Simulation summary

Q: What does ωB97M-V//ωB97X-D3(BJ) give for the gas-phase dissociative ionization e⁻ + Hf(NMe2)3(OAc) → Hf(NMe2)2(OAc)⁺ + NMe2 + 2 e⁻ (remark: not checked against measurements)?
A: The thermodynamic energy threshold E_thr at 0 K is 9.04 eV.

Q: What does ωB97M-V/C-PCM//B3LYP-D4 give for the breaking of the Cd-Se bond in a cluster model of CdSe, Cd(OH)(H2O)2-SeH, on reaction with H3PO4 in the aqueous phase (3 extra explicit H2O, [etchant] = 1 M, direct route, no adduct) (remark: this method missed its lab check; the metal has fewer neighbors than in many solids, so may react far more easily than its film; the metal may hold too few waters; ωB97M-V's barriers on metals are below measured ones)?
A: The activation free energy at 25 °C (largest rise from the reactants or any earlier minimum, on or off the pathway) is 49.2 kJ/mol and the log10(k_Eyring/s⁻¹) per bond at 25 °C with 1 mol/L etchant is 4.2.

Task: estimate the RPBE on rescaled r²SCAN geometries result for cleavage through a sheet of W on Mo sites in the (100) plane of Mo in Im-3m (2.52 W per nm² or 1 per 4 primitive cells of the plane, neutral cell, cut between atomic planes 1.58 Å apart) (remark: not checked against measurements; may be of another magnetic state).
Answer: rigid ΔW_sep per W atom (doped minus pure crystal) 0.48 eV, critical stress σc for rigid cleavage, estimated at the r²SCAN peak-stress opening 38.4 GPa and relative change in cohesive strength vs. the pure crystal (estimated at the r2SCAN peak-stress separation) 3.2 %

Task: estimate the HSE06 result for a vanadium dopant on an Al site in alpha-Al2O3 (lowest formation energy configuration for each q) (remark: not checked against measurements).
Answer: relaxation volume at charge -1, Fermi level at the top of the valence band 7.2 Å^3 and Ω_rel for q = -1 with EF at the conduction-band minimum -1.0 Å^3

Q: What does PBEsol on HSE06 geometries give for Pt_Ga in wurtzite GaN in P63mc, no. 186 (charge +1, spin 1, about Cs symmetry, nucleus: Ga with 4 N at 1.93 to 1.96 Å, 3.18 Å from the atom with the most spin, mean of 2 alike) (remark: the ground state is unsure)?
A: The CQ(⁶⁹Ga) is 9.52 MHz and the Voronoi spin population of the atom is 0.013 electrons.

Task: estimate the HSE06 (relaxed in HSE06) result for H interstitial in an amorphous In-Si mixed oxide (In:Si = 14:1 by moles of metal) (simulation cell of 152 atoms, sample ID 1, Fermi level at the conduction band bottom, energies vs. ½H2) (remark: a learned potential made the glass; the activation energy is too high, to judge by measurements on In-Ga-Zn oxides).
Answer: formation plus migration energy for long-range diffusion, from the lowest-energy site, charge state +1 -0.15 eV

Q: What does HISS give for Si_C-v_C in diamond (C) (μ_tot(q = 0) = 2 μB, μ_tot(q = -1) = 1 μB) (remark: such values missed their lab check)?
A: The Franck–Condon shift dFC in charge state 0, from the geometry of charge state -1 is 0.20 eV, the Huang–Rhys S of the final charge state 0 after a vertical transition at the geometry of charge state -1 is 3.8, the effective phonon frequency ħΩ for charge state 0 in the 0/-1 configuration coordinate diagram is 53 meV, the Franck–Condon shift dFC in charge state -1, from the geometry of charge state 0 is 0.39 eV, the Huang–Rhys S of the final charge state -1 after a vertical transition at the geometry of charge state 0 is 5.2 and the effective phonon frequency ħΩ for charge state -1 in the 0/-1 configuration coordinate diagram is 75 meV.

Q: What does harmonic transition-state theory on RPBE//rev-vdW-DF2 give for H loss from adsorbed AlH(CH3)2 to give Al(CH3)2* and H* on the Al/Ir termination of IrAl(110) after preadsorption of 7.8 CH3/nm² (1.02 nm² surface supercell) (remark: an adsorbed state may be short-lived; the surface itself rearranges; the layer rearranges into a higher form than its reference, and a lower one may exist; the reactant is unbound in this method, so this means little)?
A: The lg(k_fwd/s⁻¹) at 200 °C is -8.4, the lg(k_fwd/s⁻¹) at 300 °C is -5.1 and the lg(k_fwd/s⁻¹) at 400 °C is -2.7.